{"formula": "gas-phase reaction Pt(PMe3)3 → Pt(PMe3)2 + PMe3", "xc": "a collision-limit estimate on PBE0-D3(BJ)", "remark": "not checked against measurements", "log10 of an upper bound on the high-pressure rate constant in s⁻¹ at 200 °C": 6.1, "log10 of an upper bound on the high-pressure rate constant in s⁻¹ at 300 °C": 8.2, "log10 of an upper bound on the high-pressure rate constant in s⁻¹ at 400 °C": 9.7}
{"formula": "gas-phase reaction Y(NEt2)3 → Y(NEt2)2 + NEt2", "xc": "a collision-limit estimate on r2SCAN-D4//PBE0-D3(BJ)", "remark": "not checked against measurements", "log10 of an upper bound on the high-pressure rate constant in s⁻¹ at 200 °C": -16.1, "log10 of an upper bound on the high-pressure rate constant in s⁻¹ at 300 °C": -9.6, "log10 of an upper bound on the high-pressure rate constant in s⁻¹ at 400 °C": -5.0}